Computed values

According to ωB97M-V//ωB97X-D3(BJ), gaseous GaH3(PMe3) (name: trihydrido(trimethylphosphine)gallium) has a weight of P-centered 3p orbitals in the vertical-ionization hole orbital of 43 %, a weight of H-centered 1s orbitals in the vertical-ionization hole orbital of 21 %, a weight of Ga-centered 4p orbitals in the vertical-ionization hole orbital of 14 %, a weight of C-centered 2p orbitals in the vertical-ionization hole orbital of 10 %, a weight of P-centered 3s orbitals in the vertical-ionization hole orbital of 6 % and an RMS radius of the vertically ionized orbital of 2.0 Å.
According to DFT-r2SCAN, orthorhombic TaSn2 [Fddd] (r2SCAN-optimized geometry with lattice parameters a < b < c) has a ballistic conductance per unit area across the (001) plane of 0.335 ×10¹⁵ S/m², a ballistic conductance per unit area across the (100) plane of 0.402 ×10¹⁵ S/m², a ballistic conductance per unit area across the (010) plane of 0.448 ×10¹⁵ S/m², a ballistic conductance per unit area across the (110) plane of 0.420 ×10¹⁵ S/m², a ballistic conductance per unit area across the (101) plane of 0.395 ×10¹⁵ S/m² and a ballistic conductance per unit area across the (011) plane of 0.442 ×10¹⁵ S/m².
According to r2SCAN on HSE06 geometries, interstitial O next to interstitial O in HfZrO4 [Pc] (polar orthorhombic phase, Hf and Zr in alternate (001) planes, charge +1, spin 1/2, about C1 symmetry, nucleus: O with 1 O at 1.32 Å, 1 Zr at 2.18 Å and 1 Hf at 2.19 Å, part of the defect and with the most spin) (remark: this charge is never the stable one) has a spin-up minus spin-down electron count in the atom's Voronoi cell of 0.456 electrons.
According to optB88-vdW//rev-vdW-DF2, the elementary step CCCCC(ads) → CCCC(ads) + C(ads) on tetragonal WSi2(112) with Si termination (remark: not checked against measurements; the surface itself rearranges) has a ΔE_rxn (species adsorbed separately) of 0.84 eV.
At the RPA@PBEsol//r2SCAN+rVV10 level, MeNH2 adsorbed on bare α-Al2O3(0001) (0.73 intact molecules per nm²) shows an adsorption energy, negative when adsorption is favourable of -1.92 eV.
According to transition-state theory on optB88-vdW//r2SCAN+rVV10, the reaction AlMe3 → AlMe2* + Me* (AlMe3 = trimethylaluminium) at a full inhibitor layer of bis(dimethylamino)dimethylsilane (bound by SiMe2(NMe2)2 → SiC6H17N2* + ½ H2; 1.9 per nm²) on clean (0001) surface of ruthenium (A = 1.57 nm², P = 10 Pa) (remark: not checked against measurements; from a constrained structure, not a true saddle; the inhibitors move aside, over an unknown barrier; the product can fall back, so it assumes a further step that takes 1 s; the top may be a constrained point on the way into the layer; with estimated vibrations) has a log10(net TOF / s⁻¹) at 150 °C, without competing reactions of -4.7, a log10(net TOF / s⁻¹) at 250 °C, without competing reactions of -6.5 and a log10(net TOF / s⁻¹) at 350 °C, without competing reactions of -7.7.
According to transition-state theory on rev-vdW-DF2//r2SCAN+rVV10 (no better than guessing on published processes), the initial uptake of TiBr4 after the inhibitor (dimethylamino)trimethylsilane (100 Pa; a full layer wherever it stays) on bare Cu(111) against SiOCH (modelled by methylated amorphous SiO2 with 2.8 Si-CH3 and 1.4 OH per nm²) (under 10 Pa of precursor) (remark: this method missed its lab check on sticking probabilities; first steps on ideal surfaces, not a film's selectivity; one patch of a glass that a learned potential made; the limits are for a further step that takes 1 s or no time; the slab may have a lower form; this approach missed its lab check on selectivity; uptake on Cu(111) is rough) has a minimum log10 ratio of the uptake rate on Cu(111) to that on SiOCH at 250 °C of 4.9, a minimum log10 ratio of the uptake rate on Cu(111) to that on SiOCH at 400 °C of 1.1, a minimum log10 ratio of the uptake rate on Cu(111) to that on SiOCH at 550 °C of -1.4, an upper bound on log10 of the uptake-rate ratio, Cu(111) to SiOCH, at 250 °C of 9.3, an upper bound on log10 of the uptake-rate ratio, Cu(111) to SiOCH, at 400 °C of 8.1 and an upper bound on log10 of the uptake-rate ratio, Cu(111) to SiOCH, at 550 °C of 7.3.
According to DFT-HSE06, Mg on the Ti site in anatase TiO2 [I41/amd] (charge -1, spin 1/2, about C2v symmetry, nucleus: Mg with 6 O at 2.01 to 2.18 Å, part of the defect, 2.18 Å from the atom with the most spin) (remark: this charge is never the stable one) has an e²qQ/h for ²⁵Mg of 4.97 MHz, an asymmetry parameter of the electric-field-gradient (EFG) tensor of 0.74, a spin-up minus spin-down electron count in the atom's Voronoi cell of -0.002 electrons, a Ns↑ − Ns↓ in the atom's PAW sphere of -0.001 electrons and a PAW-sphere p spin population of the atom of -0.001 electrons.
According to DFT-r2SCAN, an In atom (bonded to 4 O; 2.61 Å from the defect) at interstitial H (charge +1; as a hydroxyl; nearest metals In at 2.4 Å, Zn at 2.5 Å, Zn at 2.6 Å, In at 2.6 Å and Ga at 2.7 Å) in amorphous InGaZnO4 (a-InGaZnO4) (remark: not checked against measurements; a learned potential made the glass; without the cell's charged background, about 0.2 eV higher per unit of positive charge; with the core hole its sign may differ) has an In 1s XPS binding energy shift (initial-state approximation) referenced to the mean of all In sites in the defect-free film of -0.05 eV and a ΔEB(In 1s, initial state) with respect to the same site in the defect-free cell of 0.10 eV.
According to DFT-PBEsol, a substitutional Mo impurity in fcc Au (remark: this method missed its lab check) has a change in defect formation energy at -1.5% volumetric strain under hydrostatic deformation of -13 meV, a change in defect formation energy at +1.5% volumetric strain under hydrostatic deformation of 11 meV, a ΔEf at -2% biaxial strain in the (111) plane of -53 meV, a ΔEf at +2% biaxial strain in the (111) plane of -17 meV, a change in defect formation energy at -1% strain under uniaxial stress along [100] of -3 meV and a change in defect formation energy at +1% strain under uniaxial stress along [100] of -4 meV.
According to r2SCAN+rVV10, an O atom (in MoO2; bonded to Mo, and to 2 Mo of the surface) of the adsorbed product of the step MoO2Cl* → MoO2* + Cl* (earlier: MoO2Cl2 dissociates at its bond to Cl) on pristine molybdenum (110) substrate (adsorbate coverage of 0.89 per nm²) (remark: the product may have lower forms) has a length of the O–Mo bond of 1.93 Å, a length of the shortest bond from oxygen to surface molybdenum of 2.06 Å, a max. O-Mo bond length (adsorbate-substrate) of 2.22 Å and a vertical position with respect to the top non-H surface atom prior to adsorption of 1.7 Å.
According to harmonic transition-state theory on optB88-vdW//rev-vdW-DF2, the reaction SiBrI2* → SiBrI* + I* on Si-terminated NbSi2(10-12) (remark: the same calculation in rev-vdW-DF2 missed its lab check on barriers) has a log₁₀ of the forward rate constant kf (s⁻¹) at 200 °C of 11.7, a log₁₀ of the forward rate constant kf (s⁻¹) at 300 °C of 11.9, a log₁₀ of the forward rate constant kf (s⁻¹) at 400 °C of 12.0 and a base-10 logarithm of the per-site reverse rate constant in s⁻¹ at 300 °C and unit coverages of 7.9.
At the PW6B95-D3(BJ) on a saddle from the learned potential OrbMol-v2 level, the vapor-phase oxidative addition (OA) step NiCl2 + HCl → NiHCl3 (remark: not checked against measurements; DFT didn't confirm this saddle) shows a transition-state electronic energy relative to the separated reactants (triplet path) of 203.9 kJ/mol.
At the r2SCAN with semicore states level, a Ga atom (bonded to 4 O at 1.83 to 1.96 Å) (the lower in coupling of 2 such) in amorphous In-Ga oxide (In:Ga = 1:2) (defect-free, quenched sample 2) (remark: such values missed their lab check; a learned potential made the glass) shows a ⁷¹Ga QCC (C_Q) of 22.1 MHz.
According to LAK with a full core hole on r2SCAN geometries, an O atom (neighbours Zn at 1.92 Å (which has 4 O), In at 2.18 Å (6 O), In at 2.23 Å (5 O), In at 2.38 Å (3 O); 3.76 Å from the defect) at an O vacancy (charge 0; the missing O was bonded to 2 In and 1 Zn; nearest metals In at 1.7 Å, Zn at 2.0 Å, In at 2.2 Å, In at 3.1 Å and Zn at 3.8 Å) in amorphous In-Zn oxide (In:Zn = 1:1) (remark: such values missed their lab check; a learned potential made the glass) has a defect-induced shift of the same atom's O K-edge onset of -0.18 eV and a change in oxygen K-edge X-ray absorption centroid energy from that of the same atom without the defect of -0.04 eV.
At the DFT-HSE06 level, Cu on the W site in tungstenite (WS2) [P63/mmc] (remark: less sure for a partly filled d or f shell; this method missed its lab check) shows a (0/-) thermodynamic transition level above the valence band edge of 0.59 eV and a (0/-) thermodynamic transition level below the conduction band edge of 1.00 eV.
According to DFT-r2SCAN, the a fault with a vector of about [0.45 -0.41 0.5], which began as the Al-rich antiphase boundary on (2 1 0) with displacement vector 1/2[1 -1 1] in CsCl-type RuAl (remark: it slid to another displacement vector as it relaxed) has a largest void radius, taken to atomic centers with no atomic radius subtracted of 1.77 Å.
According to r2SCAN+rVV10, a near-interface Si dangling bond with three O back-bonds at SiO2/Si-strained Si0.75Ge0.25(110) (4.3 Å into the amorphous SiO2 from interface 2, total charge 0, reaction: Si• + HF → Si-F + H) (remark: one path at one site in one model; not checked against measurements) has an Ea,fwd of 0.73 eV, a reverse barrier of 1.69 eV and a total-energy change from initial to final state of -0.96 eV.
According to rev-vdW-DF2, the surface reaction C2(ad) → 2 C(ad) on the (Al,Sc)-terminated Al3Sc(111) slab (remark: this method missed its lab check; the surface itself rearranges) has an activation energy from the adsorbed reactant of 1.31 eV.
According to DFT-r2SCAN, Pca2₁ ZrO2 with 6.25% Ce on the cation sites (uniform cation-plane-crossing switching path through Pbcm (oxygen crosses), (111) film, ε_biax = +2%, one quasirandom Zr30Ce2O64 cell) (remark: the same calculation in r2SCAN+rVV10 missed its lab check; real films switch at far lower fields) has an intrinsic switching field from the maximum slope of the energy path, forward of 14.6 MV/cm and an Ec,int from the path's maximum slope, backward direction of 14.8 MV/cm.
According to optB88-vdW//r2SCAN+rVV10, the reaction OH* + AcOH → OAc* + H2O (AcOH = acetic acid) on a-SiO2 slab with 4.1 surface OH per nm² (surface cell area 1.45 nm²) (remark: not checked against measurements; one patch of a glass that a learned potential made; the slab has a lower form) has a reaction energy with the products still adsorbed, referenced to the separated reactants of -0.59 eV, a ΔEr for non-interacting reactants going to non-interacting products of -0.01 eV, a reaction energy between isolated reactants and isolated products, surface annealed of -0.20 eV and an E_des of the gaseous product of 0.59 eV.
At the PBEsol on rescaled r2SCAN geometries level, a substrate-free layer, 2.28 nm thick, parallel to the (100) plane of cubic Rh [Fm-3m] (12-atomic-layer film with current flowing along [011] at 300 K) (remark: not checked against measurements) shows a width-normalised Sharvin conductance GSh/W of 54.2 G₀/nm, a conductance per unit cross-section in the ballistic limit of 1.85 ×10¹⁵ S/m², a conductance per unit cross section relative to bulk in the ballistic limit of 0.796 and a σ/σ_bulk (same constant τ) of 0.620.
According to HSE06 on HSE06+D3(BJ) geometries, an O atom (bonded to 4 Al at 1.86 to 2.27 Å; 6.1 Å into the amorphous Al2O3 from the interface) in a stack of a-Al2O3 on monolayer WSe2 (remark: one small model of the interface) has an O IAO charge (ground state) of -0.87 e.
At the PBEsol on HSE06 geometries level, the model's 4 O atoms bonded to two Hf and one In in the amorphous HfO2 in a stack of amorphous HfO2 on amorphous In3GaZn2O8 (remark: atoms' shifts narrowly missed their lab check; one small model of the interface; includes this model's interface dipole) shows an average initial-state O 1s core-level shift relative to the mean binding energy inside the amorphous In3GaZn2O8 of -0.46 eV, a min. initial-state O 1s CLS (vs. a-In3GaZn2O8 interior average) of -0.62 eV and a maximum initial-state O 1s binding energy minus the corresponding average inside the amorphous In3GaZn2O8 of -0.29 eV.
At the RPBE//rev-vdW-DF2 level, MoO(HCl)(NH)Cl2 adsorbed on the Mo/N-terminated (001) surface of β-Mo2N (remark: the same calculation in rev-vdW-DF2 missed its lab check; some starts fell apart, so it may be short-lived) shows a formation energy (reference states: Mo(s), HCl(g), NH3(g), H2O(g), H2(g)) of -3.50 eV.
According to ωB97M-V//PBE0-D3(BJ), the gas-phase reaction HfCp2Me2 + NH3 → HfCp2Me(NH2) + CH4 (remark: not checked against measurements) has a ΔH_rxn at 298 K of -105.0 kJ/mol, a Gibbs free energy of reaction at 298 K and 1 bar of -101 kJ/mol, a Gibbs free energy of reaction at 500 K and 1 bar of -99 kJ/mol and a Gibbs free energy of reaction at 700 K and 1 bar of -96 kJ/mol.
At the LAK on r2SCAN geometries level, diamond-structure Si (Fd-3m) in which N replaces 1.56% of the atoms (N_N = 7.7×10²⁰ cm⁻³) (ordered neutral dopants, r2SCAN lattice parameters of the pristine host, site symmetry 3m, spin-orbit coupling neglected) (remark: not checked against measurements; another form is close in energy, and other methods may prefer it) shows a theoretical VBM-referenced mean energy of the in-gap impurity band (IB) for majority spin of 0.09 eV, a theoretical bottom of the majority-spin impurity band in the band gap, measured from the valence band maximum of -0.03 eV, a theoretical upper edge of the majority-spin impurity band in the gap, measured from the valence band maximum of 0.16 eV, an occupied fraction of the impurity-derived majority-spin gap states of 100 %, a N-projected weight of the in-gap impurity band (majority spin) of 12 % and a fraction of the majority-spin in-gap impurity band localized on the nearest neighbors of N of 37 %.
According to CCSD(T)//ωB97X-D3(BJ), the gas-phase dissociation La(vinyl)Cl2 → La(vinyl)Cl + Cl (remark: not checked against measurements) has a D_0 of 5.30 eV.
According to PBE0-D3(BJ), gaseous HfBr(OMe)3 has a dipole moment of 3.70 D, an energy of the highest occupied molecular orbital of -7.79 eV, a theoretical HOMO/LUMO gap, ΔEH-L of 7.35 eV, a ZPVE of 328.6 kJ/mol, a standard-state entropy at 298 K of 506 J/(mol K) and a strongest infrared absorption peak, harmonic wavenumber of 1223 cm⁻¹.
At the DFT (LDA) level, a rutile-type TiO2–ZrO2 superlattice with (100) interfaces (3 + 1 cation layers per period, relaxed at zero stress, P2) (remark: not checked against measurements) shows a theoretical band-gap energy of 2.1 eV.
At the r2SCAN+rVV10 with PBEsol's Born charges and ε∞ level, perovskite PbTiO3 ((001) film at -1% biaxial strain, space group P4mm, pseudocubic axes a ≤ b, single domain at 0 K and fixed strain) (remark: this method missed its lab check; functionals disagree over twofold along one direction; functionals give different space groups; the cell is polar, so this may be a frozen ferroelectric's response) shows a smallest principal static dielectric constant εs,min of 29.8, an intermediate principal static relative permittivity of 410 and a largest principal component of the total (electronic + ionic) static dielectric tensor of 410.
According to RPBE on r2SCAN+rVV10 geometries, one Rh atom adsorbed on 6% biaxially tensile-strained free-standing pristine monolayer 1H-MoS2 (remark: not checked against measurements; a trap on the path costs more to leave) has a penetration barrier through the sheet from the landing site of 1.49 eV.